The (100) face of USbTe (space group P4/nmm) (8.5 Å thick film) was studied in r2SCAN meta-GGA, where its average DOS within approximately ±0.2 eV of the Fermi level equals 0.792 states/eV per atom, its spin polarization around the Fermi energy equals 61.18 % and its largest local magnetic moment (spin contribution) equals 2.626 Bohr magnetons.

Within GGA-PBEsol, the (100) face of NbW2Mo8 (space group C2/m) (16.8 Å thick film) is found to have an average DOS within approximately ±0.2 eV of the Fermi level of 0.718 states/eV per atom.

A slab cut parallel to the (100) plane of SrIn2Bi (~10 Å thick, indexed on the ordered crystal's axes) was studied in HSE06 hybrid DFT (remark: doubtful), where its average DOS within approximately ±0.2 eV of the Fermi level equals 0.377 states/eV per atom.

Within HSE06 hybrid DFT, Mg4In5Ga (space group P-1) is found to have an average DOS within approximately ±0.2 eV of the Fermi level of 0.324 states/eV per atom.

Within r²SCAN+SOC, the (0001) face of Sc2Pd2Sn (space group R-3m) (14.7 Å thick film) is found to have an average DOS within approximately ±0.2 eV of the Fermi level of 0.576 states/eV per atom.

The (001) face of Zr6N2O (space group Pnnm) (19.5 Å thick film) was studied in GGA-PBEsol, where its average DOS within approximately ±0.2 eV of the Fermi level equals 0.673 states/eV per atom.

The (11-20) surface of Ag3Cu2Al3 (space group R3m) (5.7 Å film) was studied in r2SCAN meta-GGA, where its average DOS within approximately ±0.2 eV of the Fermi level equals 0.342 states/eV per atom.

Within r²SCAN+SOC, TiPt2Al (space group P4/mmm) is found to have an average DOS within approximately ±0.2 eV of the Fermi level of 0.666 states/eV per atom and an average v_F of 3.546 10⁵ m/s.

The (101) face of Ca5Ag (space group P4/mmm) (11.0 Å thick film) was studied in r²SCAN+SOC, where its average DOS within approximately ±0.2 eV of the Fermi level equals 1.184 states/eV per atom.

Within GGA-PBEsol, the (110) face of IrCoGe2 (space group P4/mmm) (8.2 Å thick film) is found to have an average DOS within approximately ±0.2 eV of the Fermi level of 0.696 states/eV per atom and a largest local magnetic moment (spin contribution) of 0.000 Bohr magnetons.

Within OFR2, HgGeSe (space group P3m1) is found to have an average DOS within approximately ±0.2 eV of the Fermi level of 0.223 states/eV per atom and an average v_F of 7.315 10⁵ m/s.

CrN (space group P63/mmc) was studied in GGA-PBEsol, where its average DOS within approximately ±0.2 eV of the Fermi level equals 0.666 states/eV per atom.